Calculated properties

formula	case	method	remark	result
a-HfO2 surface covered with fluorine at 6.7 atoms/nm²	reaction [C6H6N]H* + Ru(EtCp)2 → [C6H6N]Ru(EtCp)* + EtCpH (Ru(EtCp)2 = bis(ethylcyclopentadienyl)ruthenium) at a full inhibitor layer of aniline (bound by aniline → aniline*; 3.3 per nm²), less one molecule per cell,, at a gas pressure of 10 Pa, in a 1.19 nm² simulation cell	transition-state theory on ωB97M-V//r2SCAN+rVV10	not checked against measurements; an unconfirmed saddle; one patch of a glass that a learned potential made; other bonds change too; the slab has a lower form; with estimated vibrations	log10 of the net turnover frequency in s⁻¹ at 150 °C, neglecting competing reactions -29.9; log10 of the net turnover frequency in s⁻¹ at 250 °C, neglecting competing reactions -24.3; log10 of the net turnover frequency in s⁻¹ at 350 °C, neglecting competing reactions -20.6
amorphous SiO2 with 4.1 OH per nm²	reaction O-H* + HfCl4 → O-HfCl3* + HCl at a full inhibitor layer of (tert-butyl)(dimethylamino)dimethylsilane (bound by SiMe2(tBu)(NMe2) + H* → SiC6H15* + C2H7N; 2.1 per nm²), 1.45 nm² cell, gas at 10 Pa	transition-state theory on rev-vdW-DF2//r2SCAN+rVV10	not checked against measurements; one patch of a glass that a learned potential made; the slab has a lower form; with estimated vibrations	log10 of the net turnover frequency in s⁻¹ at 150 °C, neglecting competing reactions -3.1; log10 of the net turnover frequency in s⁻¹ at 250 °C, neglecting competing reactions -2.6; log10 of the net turnover frequency in s⁻¹ at 350 °C, neglecting competing reactions -2.3
clean Cu(111)	reaction [C6H6N]* + AlHMe2 → Me* + [C6H6N]AlHMe (AlHMe2 = hydridodimethylaluminium) at a full inhibitor layer of aniline (bound by aniline → C6H6N* + ½ H2; 5.4 per nm²), at a gas pressure of 10 Pa, in a 1.48 nm² simulation cell	transition-state theory on r2SCAN+rVV10	not checked against measurements; a lower path may exist; an inhibitor lifts off the surface, over an unknown barrier; from a constrained structure, not a true saddle; includes a rearrangement of the surface; its electronic state is in doubt; the final products' energy is unknown; the top may be a constrained point on the way into the layer; with estimated vibrations	log10 of the net turnover frequency in s⁻¹ at 150 °C, neglecting competing reactions -35.5; log10 of the net turnover frequency in s⁻¹ at 250 °C, neglecting competing reactions -28.5; log10 of the net turnover frequency in s⁻¹ at 350 °C, neglecting competing reactions -23.7
Ru(0001), with a quarter layer of O in hcp hollows (2×2)	reaction Hf(MeCp)2Me(OMe) → Hf(MeCp)2Me* + OMe* (Hf(MeCp)2Me(OMe) = methoxo(methyl)bis(methylcyclopentadienyl)hafnium), 1.01 nm² cell, gas at 10 Pa	transition-state theory on r2SCAN+rVV10	this method missed its lab check on sticking probabilities; a lower path may exist; crowded by its periodic images; the product can fall back, so it assumes a further step that takes 1 s; with estimated vibrations	log10 of the net turnover frequency in s⁻¹ at 150 °C, neglecting competing reactions 4.0; log10 of the net turnover frequency in s⁻¹ at 250 °C, neglecting competing reactions 3.8; log10 of the net turnover frequency in s⁻¹ at 350 °C, neglecting competing reactions 1.6; log10 of the net turnover frequency in s⁻¹ at 450 °C, neglecting competing reactions -0.8
bare TiN(100)	reaction [C7H5O2]* + Ru(tmm)(CO)3 → [C7H5O2]Ru(tmm)(CO)2* + CO (Ru(tmm)(CO)3 = tricarbonyl(trimethylenemethane)ruthenium) at a full inhibitor layer of benzoic acid (bound by PhCOOH → C7H5O2* + ½ H2; 5.6 per nm²), less one molecule per cell,, 1.78 nm² cell, gas at 10 Pa	transition-state theory on rev-vdW-DF2//r2SCAN+rVV10	not checked against measurements; from a constrained structure, not a true saddle; the final products' energy is unknown; with estimated vibrations	log10 of the net turnover frequency in s⁻¹ at 150 °C, neglecting competing reactions -87.1; log10 of the net turnover frequency in s⁻¹ at 250 °C, neglecting competing reactions -70.9; log10 of the net turnover frequency in s⁻¹ at 350 °C, neglecting competing reactions -59.9
bare W(110)	reaction ZrCp(NMe2)3 → C11H22N3Zr* + H* (by C-H scission; ZrCp(NMe2)3 = (cyclopentadienyl)tris(dimethylamido)zirconium) at a full inhibitor layer of (dimethylamino)trimethylsilane (bound by SiMe3(NMe2) → SiC5H14N* + ½ H2; 2.0 per nm²), 1.48 nm² cell, gas at 10 Pa	transition-state theory on r2SCAN+rVV10	not checked against measurements; a product has no bond to the surface, and might desorb; assumes that the H is carried off; with estimated vibrations	log10 of the net turnover frequency in s⁻¹ at 150 °C, neglecting competing reactions -14.4; log10 of the net turnover frequency in s⁻¹ at 250 °C, neglecting competing reactions -13.0; log10 of the net turnover frequency in s⁻¹ at 350 °C, neglecting competing reactions -12.0